Computed values

Calculations on low-density amorphous InGaZnO4 (5.24 g/cm³) with one O atom replaced by F (at an O site originally bonded to Ga at 1.86 Å, Ga at 1.88 Å, Zn at 2.04 Å) with HSE06 (relaxed in HSE06) (remark: a learned potential made the glass; not checked against measurements; one site in one model; a lower form exists) yield a Fermi level, counted upwards from the conduction band minimum, at which the ion takes two electrons and parts into a neutral O vacancy and a distant ion (charge +1) of 0.59 eV.
Calculations on fluorine substituting for oxygen in amorphous gallium zinc oxide with Ga:Zn = 5:1 (at an O site originally bonded to Ga at 1.79 Å, Ga at 1.88 Å, Ga at 1.91 Å) with DFT (r2SCAN) (remark: a learned potential made the glass; not checked against measurements; one site in one model; it settled at another place or with other bonds) yield a Fermi level, counted upwards from the conduction band minimum, at which the ion takes two electrons and parts into a neutral O vacancy and a distant ion (charge +1) of -0.28 eV.